Computed values

| crystal | symmetry | case | theory | remark | result |
|---|---|---|---|---|---|
| interstitial O near the interface of amorphous Al2O3 on amorphous InGa3Zn2O8 | - | 5.4 Å into the amorphous Al2O3 from interface 1, bonded to 1 Al + 1 O at charge 0, bonded to 3 Al at charge -2 | hybrid DFT (HSE06) | one site in one model | total spin magnetisation in charge state -2 0.00 Bohr magnetons; shortest interatomic distance from the O atom to a bonded neighbour, Al, charge state -2 1.793 angstrom; Q(O) from IAO analysis, charge state -2 -0.90 e |
| monoclinic hafnium oxide | P2_1/c | defect pair of a Sc-for-Hf substitution and a Lu-for-Hf substitution, charge -1, spin 1/2, about C1 symmetry, nucleus: Hf with 7 O at 2.03 to 2.27 Å, 3.87 Å from the atom with the most spin | hybrid DFT (HSE06) | this charge is never the stable one | spin density integrated over the atom's Voronoi cell 0.000 electrons |
| one F atom + pristine monolayer graphene (free-standing) | - | - | rev-vdW-DF2 on r²SCAN+rVV10 geometries | r2SCAN+rVV10 missed the one such barrier measured; bonds of the sheet break open; the atom probably desorbs more easily than it passes; partly strain, at r2SCAN+rVV10's lattice constant | activation energy for crossing the sheet from the site where it lands 9.09 eV |
| thermal ALD of Cu on Cu(111) from Cu(hfac)(vtms), then H2O2 | - | doses: 10 Pa for 2 s then 100 Pa for 10 s, with 5 s purges, hfac: hexafluoroacetylacetonate, vtms: vinyltrimethylsilane, SiC5H12 | a mean-field microkinetic model on rev-vdW-DF2 (worse than guessing on published processes) | this model missed its lab check; a ligand's loss in the gas isn't simulated, so a lack of growth or a window may be false; the model has no sink for the precursor's carbon, so any that stays limits growth; saturation is unsure, as dense layers rebuild the surface; self-limited growth | net Cu atom uptake per ALD cycle at 300 °C 1.7 atoms/nm²; net Cu atom uptake per ALD cycle at 400 °C 1.5 atoms/nm² |
| BiSbTe3 | P2/m | As-for-Te substitution, an ordered alloy, on the 2n site with 1 Sb + 2 Bi neighbours at a mean 3.04 Å, with the pure elements as reservoirs | hybrid DFT (HSE06) | an unsure finite-size correction; not checked against measurements | formation energy with the Fermi level at midgap 0.57 eV; preferred defect charge q with the electron chemical potential at mid-gap -1 e; E_f(q = -1, E_F = E_VBM) 0.89 eV |
| C on O's site near the interface of amorphous Al2O3 on β-Ga2O3(-201) | - | 3.4 Å into the β-Ga2O3 from interface 1 | DFT (r2SCAN) | one site in one model; one charge is only metastable; the same calculation in HSE06 missed its lab check | thermodynamic transition level ε(-1/-2) relative to the β-Ga2O3 VBM 3.17 eV |
| added B atom in a-W50Si20N30 | - | relaxed from the largest voids, mean over sites | RPBE on r²SCAN geometries | not checked against measurements; a learned potential made the glass; the glass settled further at some sites | solution energy relative to bulk B 0.17 eV |
| the gas-phase abstraction Ti(CH3CH(CH3)O)4 + CH3 → Ti(CH3CH(CH3)O)3(CH3C(CH3)O) + CH4 | - | - | transition-state theory with Eckart tunneling on ωB97M-V//ωB97X-D3(BJ) | not checked against measurements | log10(k_∞/k_coll) at 100 °C -7.2; log10(k_∞/k_coll) at 200 °C -6.6; log10(k_∞/k_coll) at 300 °C -6.0; log10(k_∞/k_coll) at 400 °C -5.6 |
| rutile tin dioxide | P4_2/mnm | S-for-O substitution, charge +1, spin 1/2, about C2v symmetry, nucleus: Sn with 6 O at 2.03 to 2.07 Å, 4.84 Å from the atom with the most spin | DD-PBE0 on HSE06 geometries | this charge is never the stable one; the isotropic part lacks core polarization | Fermi contact term of the ¹¹⁹Sn hyperfine interaction 11.2 MHz; A_dip(¹¹⁹Sn) (A∥ = A_iso + 2A_dip) 0.30 MHz |
| H2O adsorbed on Ru(0001) precovered with 1.9 chd per nm² | - | 1.59 nm² cell, chd: 1,3-cyclohexadiene | rev-vdW-DF2 | - | Bader net charge Q_ads -0.03 e; change in work function due to adsorption -0.05 eV; highest adsorbate normal-mode frequency (harmonic approximation) 3459 cm^-1 |
| Si(100)-(2×1):Cl with one Cl on each dimer atom | - | etch step (*O)(*Si)(*SiCl)SiCl + Cl(g) → Si-Cl-Si, with the radical bridging the two atoms whose bond has parted (Cl• breaking the Si-Si dimer bond; O inserted in one of its back bonds), 1.18 nm² cell | RPBE//r²SCAN+rVV10 | not checked against measurements; the product isn't quite the equation's; without the halogen atom's spin-orbit coupling | reaction energy from the separated reactants to the product, at the best site found -1.08 eV |
| O2 adsorbed on hydroxylated monoclinic ZrO2(-111), with 2.3 terminal OH, 2.3 bridging OH and 2.3 H2O per nm² | - | coverage 0.75 per nm², intact | rev-vdW-DF2//r²SCAN+rVV10 | not checked against measurements | binding energy to the surface (negative if bound) -0.16 eV |
| NH2/NH-terminated β-Si3N4(0001) (6.0 NH2 nm⁻², 6.0 NH nm⁻²) | - | band of the symmetric Si-O stretch of O bonded to C and Si (mixed with the Si-C stretch of CH2 bonded to C and Si; skeletal bend at Si bonded to C, N and two O; the higher in wavenumber of 2 such; one mode per cell) at the reacting site after the step N-H* + Si(nPr)(OMe)3 → N-Si(nPr)(OMe)2* + MeOH, 1.5 nm² cell | r²SCAN+rVV10 | the product may have lower forms | bond length averaged over the stretching bonds 1.655 angstrom; interatomic force constant along the bond axis, from the Cartesian Hessian 21.7 eV/Å²; contrib. of named motion to band 34 % |
| cubic indium oxide | - | defect pair of a Sn-for-In substitution and a N-for-O substitution, charge +1, spin 1/2, on the In site with 6 O at a mean 2.18 Å, about C1 symmetry, nucleus: O with 4 In at 2.10 to 2.24 Å, 2.92 Å from the atom with the most spin | PBEsol on HSE06 geometries | - | ¹⁷O Fermi contact term -3.12 MHz; axial component of the ¹⁷O hyperfine tensor, (A∥ − A_iso)/2 -8.03 MHz; ¹⁷O NQCC -2.40 MHz; spin density integrated over the atom's Voronoi cell 0.046 electrons |
| a-In-Ga-O (cation ratio In:Ga = 1:2) | - | Ga atom (bonded to 5 O; to 4 O without the defect; 3.61 Å from the defect) at interstitial H (charge -1; as H on metal; nearest metals In at 1.8 Å, In at 2.0 Å, Ga at 2.7 Å, Ga at 2.9 Å and Ga at 3.0 Å) | DFT (r2SCAN) | such values missed their lab check; a learned potential made the glass; usually not the lowest form at this charge | quadrupole interaction constant C_Q of the ⁷¹Ga nucleus -9.5 MHz; asymmetry η_Q of the quadrupole coupling tensor 0.63 |
| pristine TiN(100) surface | - | reaction B2H6 → H* + B2H5* (dissociative adsorption), 1.16 nm² cell | r²SCAN+rVV10 | - | zero-point energy correction to the activation energy from the adsorbed state -0.15 eV; zero-point energy correction to the transition-state energy relative to the separated reactants -0.12 eV; zero-point energy correction to the adsorption energy before reaction 0.03 eV; zero-point vibrational energy (ZPVE) correction to the reaction energy of the product relative to the separated reactants -0.08 eV |